DFT results

Task: estimate the DFT-r2SCAN result for SnSi6C in P-42m ((001) in-plane biaxial strain of -1.2%).
Answer: lattice constant a 5.277 Å, lattice constant c 5.287 Å, density 3.375 g/cm³, mean distance to the nearest neighbour 2.156 Å, shortest distance from Sn to its first shell of neighbours 2.478 Å and longest distance from Sn to its first shell of neighbours 2.478 Å

Task: estimate the DFT-r2SCAN result for Cd2Zn3S2Se3 in Imm2 ((001) in-plane biaxial strain of +0.5%).
Answer: lattice constant a 4.051 Å, lattice constant b 4.069 Å, lattice constant c 28.81 Å, density 5.050 g/cm³, mean distance to the nearest neighbour 2.467 Å and shortest distance from Se to its first shell of neighbours 2.459 Å

Task: estimate the DFT-HSE06 result for KHBr2 in R-3m.
Answer: lattice constant a 5.188 Å, lattice constant c 19.26 Å, density 2.218 g/cm³, mean distance to the nearest neighbour 2.110 Å, shortest distance from Br to its first shell of neighbours 1.695 Å and longest distance from Br to its first shell of neighbours 1.695 Å

Q: What does r2SCAN+D3(BJ) give for Mg3AlGaSe6 in R3m (+3% axial strain in the [1-100] direction)?
A: The lattice constant a is 4.055 Å, the lattice constant c is 57.55 Å, the density is 3.996 g/cm³, the mean distance to the nearest neighbour is 2.509 Å, the shortest distance from Al to its first shell of neighbours is 2.605 Å and the longest distance from Al to its first shell of neighbours is 2.771 Å.

Task: estimate the DFT-PBEsol result for AgNiO2 in C2/m.
Answer: lattice constant a 4.982 Å, lattice constant b 2.836 Å, density 7.786 g/cm³ and mean distance to the nearest neighbour 2.047 Å

Q: What does DFT-r2SCAN give for SrAgIn2 in R3m?
A: The lattice constant a is 4.765 Å, the lattice constant c is 17.51 Å, the density is 6.150 g/cm³ and the mean distance to the nearest neighbour is 2.968 Å.

Task: estimate the DFT-r2SCAN result for ScIn2AlN4 in Amm2.
Answer: lattice constant a 3.399 Å, lattice constant b 6.882 Å, lattice constant c 9.522 Å, density 5.332 g/cm³, mean distance to the nearest neighbour 2.008 Å and shortest distance from Al to its first shell of neighbours 1.908 Å

Task: estimate the DFT-r2SCAN result for BeO2 in Pa-3.
Answer: lattice constant a 4.276 Å, density 3.485 g/cm³ and mean distance to the nearest neighbour 1.577 Å

Q: What does DFT-r2SCAN give for cinnabar (HgS) in P3221 (remark: doubtful: two programs disagree under PBEsol)?
A: The lattice constant a is 4.272 Å and the mean distance from the S site to its 4 nearest neighbours is 2.816 Å.
In the lab, HgS (P3221) shows a = 4.149, c = 9.495 Å (cinnabar, 298 K, X-ray diffraction).

Q: What does r2SCAN+D3(BJ) give for SnPtS2TeSe in C2/m (-2.4% axial strain in the [010] direction)?
A: The lattice constant a is 12.05 Å, the lattice constant b is 7.372 Å, the lattice constant c is 8.656 Å, the density is 6.727 g/cm³, the mean distance to the nearest neighbour is 2.495 Å and the shortest distance from S to its first shell of neighbours is 2.398 Å.

Task: estimate the DFT-r2SCAN result for Ti3TaIn2 in P4/mmm (P = 5 GPa).
Answer: lattice constant a 3.276 Å, lattice constant c 9.956 Å, density 8.613 g/cm³, mean distance to the nearest neighbour 2.826 Å, shortest distance from Ta to its first shell of neighbours 2.757 Å and longest distance from Ta to its first shell of neighbours 2.757 Å

Q: What does DFT-r2SCAN give for Ca2AuGa in Fm-3m?
A: The lattice constant a is 7.254 Å, the density is 6.035 g/cm³ and the mean distance to the nearest neighbour is 3.141 Å.